Simulation summary

An Al atom (bonded to O and 2 C, and to O of the surface) of intact adsorbed AlMe2(OiPr) on bare TiO2 anatase (101) surface (coverage 0.86 per nm²) was studied in r2SCAN ΔSCF on r2SCAN+rVV10 geometries (remark: not checked against measurements), where its core-level Al 2p3/2 binding-energy shift (relative to Al bonded to O and 2 C in gaseous AlMe2(OiPr)) equals -1.02 eV, its initial-state part of the Al 2p3/2 shift (relative to Al bonded to O and 2 C in gaseous AlMe2(OiPr)) equals 0.41 eV and its final-state (screening) part of the Al 2p3/2 shift (relative to Al bonded to O and 2 C in gaseous AlMe2(OiPr)) equals -1.43 eV.